| crystal | space group | system | functional | density of states within about 0.2 eV of the Fermi level [states/eV per atom] | energy relative to the unstrained cell [meV/atom] | shear stress [GPa] |
|---|---|---|---|---|---|---|
| rhombohedral In5NAs4 | #160 | shear strain of +6.75% between the [0001] and [1-100] directions | r2SCAN | 0.068 | 8.507 | 1.529 |